{"compound": "Ta at the Σ7 (321)[-111] symmetric tilt grain boundary in bcc Mo", "system": "one solute atom per 0.93 nm²", "method": "r2SCAN", "remark": "not checked against measurements", "segregation energy to the free surface, referenced to a substitutional solute in bulk Mo, most favourable site on either fracture surface (negative favours segregation) [eV]": 0.03}